Calculated properties

| Formula | Space group | Case | Method | Remark | Result |
|---|---|---|---|---|---|
| trigonal In3GaN3As | P3m1, #156 | neutral Vac_Ga, 32-atom supercell, elemental reference states | GGA-PBEsol | doubtful | formation energy 2.98 eV |
| InI | Cmcm | (010) surface, 6.2 Å film | DFT-LDA | - | EA 3.00 eV |
| rhombohedral Cu2SeBr (11-20) surface | R3m, #160 | d_slab = 7.7 Å | rSCAN | - | calculated band gap E_g 0.00 eV |
| orthorhombic NaLiAl2O4 | C222_1, #20 | - | SevenNet-0 (machine-learned potential) | - | enthalpy of formation -2.68 eV/atom |
| Sn2Si4C3Ge3 | P3m1 | neutral Sn-on-Ge antisite (site 2 of 3), 36-atom cell | GGA-PBE | - | calculated energy separation between the highest filled and lowest empty states 0.000 eV |
| monoclinic Mg5Cd | C2/m, #12 | neutral Vac_Cd, 36 atoms per supercell | GGA-PBE | - | density of states within about 0.4 eV of the Fermi energy 0.405 states/eV per atom |
| Ni2Al5 | P63/mmc | neutral N interstitial, 28-atom cell, Ni-rich | GGA-PBEsol | - | formation energy -0.54 eV |
| triclinic In8AlGa3P12 | P1, #1 | - | PBE+D4 | - | electron effective mass m* 0.08 m₀ |